{"formula": "ZnInGaO4", "sg": "R3m", "case": "Ca on Ga's site, ordered model, charge -1, no free-carrier scattering, 1e20 defects/cm³", "xc": "r2SCAN + T-matrix and Boltzmann transport", "remark": "this method missed its lab check on dopants that give free carriers; the real, disordered material conducts heat much less well", "average phonon-defect scattering rate at 1.5 THz due to the mass difference only [ns⁻¹]": 0.094, "average phonon-defect scattering rate at 4 THz due to the mass difference only [ns⁻¹]": 1.6}
{"formula": "4H-SiC", "sg": "#186", "case": "iridium atom occupying a carbon lattice site, 4H polytype, quasi-cubic (k) C site, charge -1, Ir relaxed off the site, no free-carrier scattering, 1e20 defects/cm³", "xc": "PBEsol (partly with r2SCAN force constants) + T-matrix and Boltzmann transport", "remark": "the same calculation in r2SCAN missed its lab check on dopants that give free carriers; from a small supercell, whose images affect the defect strongly", "average phonon-defect scattering rate at 2 THz due to the mass difference only [ns⁻¹]": 5.9, "average phonon-defect scattering rate at 3 THz due to the mass difference only [ns⁻¹]": 92, "average phonon-defect scattering rate at 4 THz due to the mass difference only [ns⁻¹]": 810, "average phonon-defect scattering rate at 6 THz due to the mass difference only [ns⁻¹]": 110, "average phonon-defect scattering rate at 8 THz due to the mass difference only [ns⁻¹]": 59, "average phonon-defect scattering rate at 12 THz due to the mass difference only [ns⁻¹]": 87}